DFT results

We ran r2SCAN on HSE06 geometries on substitutional Au in cubic carbon (space group No. 227) (charge +1, spin 1, about C3v symmetry, nucleus: C with 4 C at 1.51 to 1.56 Å and 1 Au at 2.52 Å, 2.52 Å from the atom with the most spin, mean of 3 alike) (remark: in a test radical the isotropic part was over 25% off the all-electron value) and found that its isotropic ¹³C hyperfine coupling constant is -6.87 MHz and its dipolar part of the ¹³C hyperfine interaction, (A∥ − A<sub>iso</sub>)/2 is 0.53 MHz. We ran HSE06 on a Pt substitutional on Si in 4H-silicon carbide (space group No. 186) (4H polytype, charge +1, spin 1/2, on the hexagonal site of Si, about Cs symmetry, nucleus: C with 4 Si at 1.88 to 1.89 Å, 4.79 Å from the atom with the most spin) and found that its isotropic ¹³C hyperfine coupling constant is 10.9 MHz, its dipolar part of the ¹³C hyperfine interaction, (A∥ − A<sub>iso</sub>)/2 is 2.29 MHz, its Voronoi spin population of the atom is 0.021 electrons, its N<sub>s</sub>↑ − N<sub>s</sub>↓ in the atom's PAW sphere is 0.002 electrons and its integrated p spin density inside the atomic PAW sphere is 0.012 electrons.